DFT results

Task: estimate the mBEEF result for a Ta dopant on a Hf site (next to 2 C and 1 N) in CHf4N (space group #65) (1/16 substitution).
Answer: DOS near EF (about ±0.4 eV) 0.447 states/eV per atom